- Y3TaSe7 (Cmcm, #63): r2SCAN meta-GGA volume 26.6 A^3/atom
- KGeP (R3m): SG4 volume 24.6 A^3/atom